1. gas-phase reaction SiH2Br2 + HF → SiHFBr2 + H2: ωB97M-V//PBE0-D3(BJ) (remark: not checked against measurements; the barrier from the reactants' complex may be much higher) ΔH‡ (298 K), one step, relative to separated reactants 125.1 kJ/mol, one-step Gibbs free energy barrier at 298 K and 1 bar relative to the separated reactants 164 kJ/mol, one-step Gibbs free energy barrier at 500 K and 1 bar relative to the separated reactants 191 kJ/mol, one-step Gibbs free energy barrier at 700 K and 1 bar relative to the separated reactants 219 kJ/mol
2. gas-phase reaction H2O + Si(CH3)(OSiH3)3 → CH4 + Si(OH)(OSiH3)3, second reactant: a molecular model of a methyl; surface modeled: a low-k organosilicate: PW6B95-D3(BJ)//ωB97X-D3(BJ) (remark: not checked against measurements) ΔH‡ (298 K, singlet path, vs. separated reactants) 170.1 kJ/mol
3. gas-phase reaction Sr(NMe2)2 → SrH(NMe2) + MeN=CH2: ωB97M-V//PBE0-D3(BJ) (remark: not checked against measurements; the saddle lies below the separated products) ΔH‡_298K for a single step 89.3 kJ/mol, ΔG‡ (298 K, 1 bar), one step 88 kJ/mol, ΔG‡ (500 K, 1 bar), one step 87 kJ/mol, ΔG‡ (700 K, 1 bar), one step 85 kJ/mol
4. the gas-phase ligand exchange SiHCl3 + Al(N(CH3)2)3 → SiHCl2N(CH3)2 + Al(N(CH3)2)2Cl: PBE0-D3(BJ)//ωB97X-D3(BJ) (remark: not checked against measurements) ΔH‡ (298 K, singlet path, vs. separated reactants) -18.3 kJ/mol
5. gas-phase reaction WBr5 + SiH4 → WHBr4 + SiH3Br: ωB97M-V//PBE0-D3(BJ) (remark: not checked against measurements; spin-orbit coupling is treated only roughly) ΔH‡ (298 K), one step, relative to separated reactants 54.6 kJ/mol, one-step Gibbs free energy barrier at 298 K and 1 bar relative to the separated reactants 97 kJ/mol, one-step Gibbs free energy barrier at 500 K and 1 bar relative to the separated reactants 127 kJ/mol, one-step Gibbs free energy barrier at 700 K and 1 bar relative to the separated reactants 156 kJ/mol
6. the gas-phase reaction Nb(N(CH3)2)5 → NbH(N(CH3)2)4 + CH3NCH2: r2SCAN-D4//PBE0-D3(BJ) (remark: the same calculation in ωB97M-V missed its lab check on main-group barriers; the saddle lies below the separated products) activation enthalpy ΔH‡ at 298 K, one step 152.7 kJ/mol
7. gas-phase reaction CoCp(CO)2 + SiCl(OSiH3)3 → CoCl(CO)2 + Si(OSiH3)3(cyclo[CHCHCHCHCH]), second reactant: a molecular model of a chloride; surface modeled: silica: PW6B95-D3(BJ)//ωB97X-D3(BJ) (remark: not checked against measurements) ΔH‡ (298 K, singlet path, vs. separated reactants) 161.7 kJ/mol
8. gas-phase reaction Ge(NHtBu)4 → Ge(NH2)(NHtBu)3 + Me2C=CH2: ωB97M(2)//PBE0-D3(BJ) (remark: not checked against measurements) ΔH‡_298K for a single step 268.9 kJ/mol
9. the gas-phase reaction Sc(N(CH3)2)3 → ScH(N(CH3)2)2 + CH3NCH2: CCSD(T)//PBE0-D3(BJ) (remark: the same calculation in ωB97M-V missed its lab check on main-group barriers; the saddle lies below the separated products) activation enthalpy ΔH‡ at 298 K, one step 109.5 kJ/mol
10. gas-phase reaction MoCl4 + NH3 → MoCl3(NH2) + HCl: PBE0-D3(BJ) (remark: not checked against measurements; the barrier from the reactants' complex may be much higher) ΔH‡ (298 K), one step, relative to separated reactants 48.4 kJ/mol, entropy of activation at 298 K and 1 bar (elementary step, from separated reactants) -132 J/(mol K)
11. gas-phase reaction SiI3OCH(CH3)2 → CH3CHCH2 + SiI3OH: ωB97M-V//PBE0-D3(BJ) (remark: this method missed its lab check on main-group barriers) activation enthalpy ΔH‡ at 298 K, one step 215.5 kJ/mol
12. bimolecular gas-phase exchange Al(CH3)2Cl + SiH2Cl2 → Al(CH3)Cl2 + SiH2ClCH3: PW6B95-D3(BJ)//ωB97X-D3(BJ) (remark: not checked against measurements) ΔH‡ (298 K, singlet path, vs. separated reactants) 61.8 kJ/mol
13. the gas-phase silylation WCl5 + SiH4 → W(SiH3)Cl4 + HCl: PW6B95-D3(BJ)//ωB97X-D3(BJ) (remark: not checked against measurements; strong spin-orbit coupling is left out) enthalpy of the doublet transition state relative to the separated reactants at 298 K 101.1 kJ/mol
14. the gas-phase reaction SiF3(NEtMe) → SiF3(NHMe) + C2H4: PBE0-D3(BJ) (remark: not checked against measurements) ΔH‡_298K for a single step 303.3 kJ/mol, single-step entropy of activation, ΔS‡, at 298 K and 1 bar 3 J/(mol K)
15. Co(CO)3 + NH3 → CoH(NH2)(CO)3 (gas phase, oxidative addition): PW6B95-D3(BJ)//ωB97X-D3(BJ) (remark: the same calculation in ωB97M-V missed its lab check on activation energies) enthalpy of the doublet transition state relative to the separated reactants at 298 K 98.9 kJ/mol
16. the gas-phase oxidative addition RhCl(CO)2 + CH4 → RhH(CH3)Cl(CO)2: ωB97M-V//ωB97X-D3(BJ) (remark: this method missed its lab check on activation energies) ΔH‡ (298 K, singlet path, vs. separated reactants) 61.3 kJ/mol